{"formula": "gadolinium gold telluride GdAuTe₂", "sg": "P4̄2₁m, no. 113", "case": "temperature: 300", "xc": "Boltzmann equation in PET-OMat, on a structure that the potential relaxed and DFT didn't", "average phonon linewidth as a percentage of frequency at 300 K from a BTE calculation with a machine learning potential (MLP) [%]": 19.41}
{"formula": "magnesium aluminum chromium sulfide Mg₂Al₃CrS₈", "sg": "R3̄m, no. 166", "case": "temperature: 300", "xc": "Boltzmann equation in PET-OMat, on a structure that the potential relaxed and DFT didn't", "average phonon linewidth as a percentage of frequency at 300 K from a BTE calculation with a machine learning potential (MLP) [%]": 1.22, "wave-like tunneling fraction of κ_L at 300 K from the Boltzmann transport equation with a machine learning potential [%]": 5.04, "four-phonon scattering rate normalized to the total rate for heat-carrying phonons at 300 K (BTE with MLP force constants) [%]": 4.5, "phonon mean free path at which the normalized cumulative κ_L reaches 0.5 (BTE with an MLFF, T = 300 K) [nm]": 66.9}
{"formula": "Sn₄GeTe₄Se", "sg": "R3m, no. 160", "case": "temperature: 300", "xc": "Boltzmann equation in PET-MAD, on a structure that the potential relaxed and DFT didn't", "average phonon linewidth as a percentage of frequency at 300 K from a BTE calculation with a machine learning potential (MLP) [%]": 8.90}
{"formula": "Mn₇(PO₄)₆", "sg": "P1̄, no. 2", "case": "temperature: 300", "xc": "Boltzmann equation in PET-OMat, on a structure that the potential relaxed and DFT didn't", "average phonon linewidth as a percentage of frequency at 300 K from a BTE calculation with a machine learning potential (MLP) [%]": 5.57, "wave-like tunneling fraction of κ_L at 300 K from the Boltzmann transport equation with a machine learning potential [%]": 51.76, "four-phonon scattering rate normalized to the total rate for heat-carrying phonons at 300 K (BTE with MLP force constants) [%]": 12.0, "phonon mean free path at which the normalized cumulative κ_L reaches 0.5 (BTE with an MLFF, T = 300 K) [nm]": 1.5}
{"formula": "samarium nickel cobalt oxide Sm₂NiCoO₆", "sg": "P2₁/c, no. 14", "case": "temperature: 300", "xc": "Boltzmann equation in PET-OMat, on a structure that the potential relaxed and DFT didn't", "average phonon linewidth as a percentage of frequency at 300 K from a BTE calculation with a machine learning potential (MLP) [%]": 2.30, "wave-like tunneling fraction of κ_L at 300 K from the Boltzmann transport equation with a machine learning potential [%]": 8.72, "four-phonon scattering rate normalized to the total rate for heat-carrying phonons at 300 K (BTE with MLP force constants) [%]": 3.2, "phonon mean free path at which the normalized cumulative κ_L reaches 0.5 (BTE with an MLFF, T = 300 K) [nm]": 38.9}
{"formula": "uranium tungsten oxide UWO₅", "sg": "P222₁, no. 17", "case": "temperature: 300", "xc": "Boltzmann equation in PET-OMat, on a structure that the potential relaxed and DFT didn't", "average phonon linewidth as a percentage of frequency at 300 K from a BTE calculation with a machine learning potential (MLP) [%]": 2.52, "wave-like tunneling fraction of κ_L at 300 K from the Boltzmann transport equation with a machine learning potential [%]": 7.34, "four-phonon scattering rate normalized to the total rate for heat-carrying phonons at 300 K (BTE with MLP force constants) [%]": 7.2, "phonon mean free path at which the normalized cumulative κ_L reaches 0.5 (BTE with an MLFF, T = 300 K) [nm]": 19.2}
{"formula": "copper zinc vanadium oxide Cu₃ZnV₄O₁₄", "sg": "P1, no. 1", "case": "temperature: 300", "xc": "Boltzmann equation in PET-OMat, on a structure that the potential relaxed and DFT didn't", "average phonon linewidth as a percentage of frequency at 300 K from a BTE calculation with a machine learning potential (MLP) [%]": 5.82, "wave-like tunneling fraction of κ_L at 300 K from the Boltzmann transport equation with a machine learning potential [%]": 42.25, "four-phonon scattering rate normalized to the total rate for heat-carrying phonons at 300 K (BTE with MLP force constants) [%]": 26.8, "phonon mean free path at which the normalized cumulative κ_L reaches 0.5 (BTE with an MLFF, T = 300 K) [nm]": 5.9}
{"formula": "Ba₂MgCoV₂F₁₄", "sg": "C2/c, no. 15", "case": "temperature: 300", "xc": "Boltzmann equation in PET-OMat, on a structure that the potential relaxed and DFT didn't", "average phonon linewidth as a percentage of frequency at 300 K from a BTE calculation with a machine learning potential (MLP) [%]": 7.34, "wave-like tunneling fraction of κ_L at 300 K from the Boltzmann transport equation with a machine learning potential [%]": 58.85, "four-phonon scattering rate normalized to the total rate for heat-carrying phonons at 300 K (BTE with MLP force constants) [%]": 11.2, "phonon mean free path at which the normalized cumulative κ_L reaches 0.5 (BTE with an MLFF, T = 300 K) [nm]": 3.0}
{"formula": "titanium vanadium oxide TiV₂O₄", "sg": "Fd3̄m, no. 227", "case": "temperature: 300", "xc": "Boltzmann equation in PET-OMat, on a structure that the potential relaxed and DFT didn't", "average phonon linewidth as a percentage of frequency at 300 K from a BTE calculation with a machine learning potential (MLP) [%]": 0.76, "wave-like tunneling fraction of κ_L at 300 K from the Boltzmann transport equation with a machine learning potential [%]": 2.44, "four-phonon scattering rate normalized to the total rate for heat-carrying phonons at 300 K (BTE with MLP force constants) [%]": 3.9, "phonon mean free path at which the normalized cumulative κ_L reaches 0.5 (BTE with an MLFF, T = 300 K) [nm]": 60.5}
{"formula": "RbSr(CO₃)F", "sg": "P6̄m2, no. 187", "case": "temperature: 300", "xc": "Boltzmann equation in PET-MAD, on a structure that the potential relaxed and DFT didn't", "average phonon linewidth as a percentage of frequency at 300 K from a BTE calculation with a machine learning potential (MLP) [%]": 15.75}
{"formula": "SbSe₂", "sg": "C2/m, no. 12", "case": "temperature: 300", "xc": "Boltzmann equation in PET-MAD, on a structure that the potential relaxed and DFT didn't", "average phonon linewidth as a percentage of frequency at 300 K from a BTE calculation with a machine learning potential (MLP) [%]": 9.00}
{"formula": "BaCuInF7", "sg": "C2/c", "case": "temperature: 300", "xc": "Boltzmann equation in PET-OMat, on a structure that the potential relaxed and DFT didn't", "average phonon linewidth as a percentage of frequency at 300 K from a BTE calculation with a machine learning potential (MLP) [%]": 5.21, "wave-like tunneling fraction of κ_L at 300 K from the Boltzmann transport equation with a machine learning potential [%]": 29.96, "four-phonon scattering rate normalized to the total rate for heat-carrying phonons at 300 K (BTE with MLP force constants) [%]": 20.1, "phonon mean free path at which the normalized cumulative κ_L reaches 0.5 (BTE with an MLFF, T = 300 K) [nm]": 6.5}